Simulation summary

[DFT-PBE] SbVTeSe3, freestanding sheet (remark: doubtful: it includes the strain energy of another functional's geometry): energy of mixing from SbVSe4 and SbVTe4 as such sheets = -2.712 meV/atom